Calculated properties

According to r²SCAN+D3(BJ), a two-dimensional crystal of 1T-hafnium diselenide (layer count 1) has a ΔHf of -1.5 eV/atom.